compound & space group & case & method & remark & result \\
\hline
shorted capacitor of monoclinic (P21/c) Hf$_{0.5}$Zr$_{0.5}$O$_2$ (001) between N-ended TiN(111) electrodes & - & 8 cation planes thick, ordered alloy, clamped to the polar phase's lattice, twofold axis a along the polar phase's long axis, rock-salt TiN strained to fit the film, abrupt single-domain model & PBEsol with a finer k-mesh on r2SCAN+rVV10 geometries & not checked against measurements; an electrode reconstructed; an electrode reconstructed in the reference capacitor & change in the capacitor's total energy on going from the polar film to this phase -20 meV per formula unit \\
alpha-Al2O3 & R-3c & C on Al's site next to Ga on Al's site, charge +3, spin 1, about C1 symmetry, nucleus: O with 4 Al at 1.89 to 2.05 Å, 4.49 Å from the atom with the most spin & HSE06 & - & spin-up minus spin-down p occupation in the atom's PAW sphere 0.198 electrons \\
(101) surface of α-cristobalite SiO$_2$ with 4.9 Q³ silanols/nm² & - & band of the antisymmetric C-H stretch of CH3 bonded to O (6 modes per cell) at the reacting site before the step O-Hf(OMe)3* + H2S → O-Hf(OMe)2(SH)* + MeOH (earlier: Hf(OMe)4 monomer binds at O-H and loses OMe as MeOH), simulation cell of 1.6 nm² & PBEsol & - & avg. bond length (stretching bonds) 1.106 Å \\
reaction Ru(tmm)(CO)3* → Ru(tmm)(CO)2* + CO* on Ru(10-15) precovered with 11.8 H per nm² & - & 1.69 nm² cell, tmm: trimethylenemethane & RPBE//rev-vdW-DF2 & the clean surface's value is doubtful; the top lies below the separated reactants or products & difference in gas-referenced transition-state energy between the covered and clean surfaces (covered − clean) 1.57 eV \\
Nb at the Σ5 (001) twist grain boundary in fcc Rh & - & most energetically favourable site, 1 impurity atom per 0.72 nm² & r²SCAN & - & closest Nb-Rh separation at the solute atom 2.63 Å; Bader charge on the Nb solute atom 1.52 e; Voronoi volume of the Nb solute 13.9 Å3 \\
Si & Fd-3m & interstitial Zn at the perfect screw dislocation, Burgers vector 1/2⟨110⟩, line along ⟨110⟩, core structure: glide set, reconstructed with a double period, one defect per 15.4 Å of line & r²SCAN & - & distance between zinc and its closest atom in the bulk, charge +1 2.46 Å; Löwdin partial charge of Zn in the bulk for the +1 charge state 1.24 e; Hirshfeld moment on the Zn atom in the bulk crystal (q = +1) 0.15 Bohr magnetons \\
N-on-O substitutional defect near the amorphous HfO$_2$/amorphous InGa$_3$Zn$_2$O$_8$ heterointerface & - & 2.3 Å from interface 1 in a-InGa$_3$Zn$_2$O$_8$, coordinated by 2 Ga and 1 In & HISS & one site in one model; a metastable level in HSE06; includes a wider rearrangement of the stack; not converged with the cell's size; its depth differs with its charge; the same calculation in HSE06 missed its lab check & defect level (+4/0) above E$_V$ of a-InGa$_3$Zn$_2$O$_8$ 2.81 eV \\
aqueous species WO$_3$(C$_2$H$_4$NO$_2$)(C$_2$H$_5$NO$_2$)⁻ & - & distorted octahedral, singlet, ligand bound by 1 amine N and 2 carboxyl O, protonated at amine N; ligand, in any protonation state: glycinate & ωB97M-V/SMD//B3LYP-D4 with no outer waters & - & WBI_min(W–O_carboxyl) 0.23; largest Wiberg index of the W–O bonds to carboxyl donor atoms 0.37; Wiberg bond index (WBI) for W–N(amine) 0.29; lowest W–oxo Wiberg bond index 1.32; highest WBI among the W–oxo bonds 1.53 \\